Calculated properties

Formula  Space group  Theory  Static dielectric constant
BaZnO2  P3_121, No. 152  DFT (r2SCAN)  13.6
BaSrMgAsP  Cmc2_1, No. 36  r2SCAN and r2SCAN+rVV10  14.6